According to r2SCAN+rVV10, the (001) surface plane of TlPm₄Se₃ [I4/mmm] has a surface energy of 0.8 J/m².

At the DFT (r2SCAN) level, the (101) surface plane of Zn₂GaMoN₄ [Pmn2₁] (remark: may be polar) shows a surface energy of 1.0 J/m².